First-principles data

low-density a-InGaZnO$_4$ (ρ = 4.75 g/cm³), In atom (bonded to 5 O; 3.53 Å from the defect) at interstitial H (charge +1; as a hydroxyl; nearest metals In at 2.6 Å, In at 2.6 Å, Ga at 2.8 Å, Zn at 3.4 Å and In at 3.5 Å); LAK on r²SCAN geometries (remark: such values missed their lab check, which had only other elements; a learned potential made the glass); quadrupole coupling C_Q of ¹¹⁵In: -311 MHz